WC gives the Al3NiPt(11-20) surface (P3m1, #156) (8.2 Å film) (remark: doubtful: it includes the strain energy of another functional's geometry) a surface energy γ of 1.68 J/m^2.
PET-MAD-S 1.6 (machine-learned potential) gives In4SrBa3P4 (I4mm, #107) a volume of 32.4 Å³ per atom.
PBEsol+D3(BJ) gives Na2KCsSe2 (P4mm, #99) a calculated band gap of 1.84 eV.
PBEsol predicts that RbMgBi (P4/nmm) has a directionally averaged hole effective mass (harmonic mean) of 0.398 m_0, a shear modulus (VRH average) of 12.30 GPa, a Young's modulus E in the Hill approximation of 30.56 GPa, a C11 of 46.64 GPa and a C12 of 6.96 GPa.
HSE06 gives the Ni6RhW(100) surface (I4/mmm, #139) (3.6 Å film) a magnetization M of 0.59 μB/atom.
PBEsol gives gallium at the zinc position (Ga(Zn)) in ZnMg2S2Se (Cmc2_1, #36) (1 in 8) a substitution energy E_sub of 1.41 eV.
r2SCAN predicts that a neutral native selenium interstitial (Se(i)) in La2AsSe (P4/mmm, #123) (32-atom cell) has a largest displacement of a host atom of 0.333 Å.
PBEsol+DMFT predicts that MnZrSr2O6 (Fm-3m, #225) (remark: not the ground state) has a largest lasting magnetic moment of any d shell in the paramagnetic regime of 2.946 μB and a largest equal-time local magnetic moment of any d shell of 3.147 μB.
rVV10 gives a 2D slab of CrAgO3F (C2/m, #12) (1 layer) a cleaving energy of 0.41 J/m^2.
HSE06 predicts that Zn substituting for Ag (6-fold site) in BaAg2Bi2 (P-1) (1 in 12) has an average DOS within approximately ±0.4 eV of the Fermi level of 0.222 states/eV per atom.
PBEsol predicts that chlorine at the selenium position (Cl(Se)) (site 3 of 4) in Cd5MgSe4Te2 (P3m1, #156) (1 in 12) has a substitution energy E_sub of 0.44 eV.
PBEsol predicts that silver at the chromium position (Ag(Cr)) in A15 Cr3Si (1 in 24) has a substitution energy E_sub of 3.45 eV.
HSE06 predicts that Ti2PbBaO6 (Pmm2, #25) has a directionally averaged hole effective mass (harmonic mean) of 0.613 m_0.
PBEsol predicts that tin at the indium position (Sn(In)) (site 1 of 3) in GaIn6Sb7 (C2/m, #12) (1 in 18) has an average DOS within approximately ±0.4 eV of the Fermi level of 0.575 states/eV per atom.
r2SCAN gives a neutral As vacancy (next to 1 B and 3 Ga) in GaBAs2 (P3m1) (36-atom cell) (remark: doubtful: the moment doesn't fit the electron count, so bands are partly filled on this k-mesh) a net spin magnetisation per cell of 0.750 μB and a max. atomic spin moment ms of 0.317 μB.
PBEsol predicts that the InCuPtHf(110) surface (F-43m, #216) (4.6 Å film) has a surface energy γ of 1.54 J/m^2.
HSE06+D3(BJ) predicts that Bi3Te2S (P-3m1, #164) has a calculated HOMO-LUMO energy gap ΔEHL of 0.165 eV.
HSE06 gives HgCd4SeTe4 (I-4, #82) (remark: doubtful: it includes the strain energy of another functional's geometry) a heat of formation of -0.55 eV/atom.
PBEsol gives a neutral Al-on-V antisite in VMnAl2 (P4/mmm) (32-atom cell) an average DOS within approximately ±0.4 eV of the Fermi level of 0.692 states/eV per atom, a spin polarisation in the vicinity of the Fermi level of -6.97 %, a net spin magnetisation per cell of 19.41 μB and a max. atomic spin moment ms of 2.385 μB.
PBEsol predicts that the ordered CaS0.8Se0.2(010) surface (C2/m, #12) (4.0 Å film) has a surface energy γ of 0.81 J/m^2.
MS1 gives RuV2 (Cmcm, #63) (remark: doubtful: it includes the strain energy of another functional's geometry) a heat of formation of -0.40 eV/atom.
PBEsol+DMFT predicts that the SnNiSc(110) surface (F-43m, #216) (4.3 Å film) has a largest lasting magnetic moment of any d shell in the paramagnetic regime of 0.064 μB, a largest equal-time local magnetic moment of any d shell of 0.986 μB and an effective mass enhancement of 1.080.
PBEsol gives arsenic at the antimony position (As(Sb)) in Sc4C2SbP (P-6m2, #187) (1 in 4) an average DOS within approximately ±0.4 eV of the Fermi level of 0.262 states/eV per atom.
BEEF-vdW predicts that the Ta2CN(11-20) surface (P-6m2, #187) (8.9 Å film) has an average DOS within approximately ±0.2 eV of the Fermi level of 0.491 states/eV per atom.